Calculated properties

Calculations on the (100) facet of Au-In compound Au3In [Pmmn] (film 9.4 angstroms in thickness) with GGA-PBEsol yield a surface energy of 0.85 J/m2.

With WC, we obtain for the (010) surface of PdNiSi2 [Pmn21] (5.4 Å film) (remark: doubtful: it includes the strain energy of another functional's geometry) a surface energy of 2.01 J/m2.

Calculations on the (001) facet of hafnium niobium nitride HfNbN2 [Pmmn] (film 15.8 angstroms in thickness) with GGA-PBEsol yield a surface energy of 2.47 J/m2.

With PET-MAD-S 1.6 (machine-learned potential), we obtain for the (0001) facet of Al-Cu compound Al2Cu [P-3m1] (film 6.2 angstroms in thickness) a surface energy of 1.02 J/m2.

With BLYP, we obtain for the (110) facet of Mn-Fe compound MnFe [P4/mmm] (film 6.9 angstroms in thickness) (remark: doubtful: it includes the strain energy of another functional's geometry) a surface energy of 2.56 J/m2.

Calculations on the (110) facet of indium monotelluride [C2/m] (film 16.6 angstroms in thickness) with GGA-PBEsol yield a surface energy of 0.27 J/m2.

Calculations on the (010) surface of Li2TiO3 [C2/c] (8.6 Å film) with rigid-ion Morse (force field) yield a surface energy of 2.11 J/m2.

With r2SCAN meta-GGA, we obtain for the (101) surface of Pt2Si [I4/mmm] (9.9 Å film) (remark: doubtful: it includes the strain energy of another functional's geometry) a surface energy of 1.36 J/m2.

Calculations on the (110) facet of indium arsenide (film 13.1 angstroms in thickness) with WC (remark: doubtful: it includes the strain energy of another functional's geometry) yield a surface energy of 0.53 J/m2. Experimentally, it has a surface energy of 0.43 J/m² (single crystal, (110) face, indentation).

Calculations on the (010) facet of cryolite-type Na3ScCl6 (film 3.6 angstroms in thickness) with MACE-MPA-0 (machine-learned potential) yield a surface energy of 0.33 J/m2.

With GGA-PBEsol, we obtain for the (11-20) surface of LaY2LuO6 [P3m1] (7.4 Å film) a surface energy of 1.26 J/m2.

With GGA-PBE, we obtain for the (010) facet of Nb-Mo compound NbMo [Cmmm] (film 4.5 angstroms in thickness) (remark: doubtful: it includes the strain energy of another functional's geometry) a surface energy of 2.57 J/m2.